Calculated properties

According to Stillinger-Weber (force field), ordered ZnS0.8Se0.2 (R3m) (-2.25% strain along the [11-20] axis, no transverse cell relaxation) has a strain energy per atom of 4.117 meV per atom and a uniaxial stress (+ tensile, − compressive) of -3.076 GPa.